{"formula": "La2S2Po", "sg": "P-3m1, No. 164", "xc": "HSE06", "calculated widest DOS gap near the Fermi level EF [eV]": 2.384, "calculated energy separation between the highest filled and lowest empty states [eV]": 2.384}
{"formula": "Mg2CuTeO6", "sg": "P1, No. 1", "case": "neutral magnesium vacancy (5-fold site), 30-atom simulation cell", "xc": "PBEsol", "remark": "doubtful: the moment doesn't fit the electron count, so bands are partly filled on this k-mesh", "calculated widest DOS gap near the Fermi level EF [eV]": 1.120, "calculated energy separation between the highest filled and lowest empty states [eV]": 0.000}
{"formula": "MgCd4SeTe4", "sg": "Cm, No. 8", "xc": "PBEsol", "calculated widest DOS gap near the Fermi level EF [eV]": 0.491, "calculated energy separation between the highest filled and lowest empty states [eV]": 0.491}
{"formula": "Y2Sc4AlN7", "sg": "R-3m, No. 166", "case": "neutral yttrium vacancy, 42-atom simulation cell", "xc": "EV93", "calculated widest DOS gap near the Fermi level EF [eV]": 0.671, "calculated energy separation between the highest filled and lowest empty states [eV]": 0.000}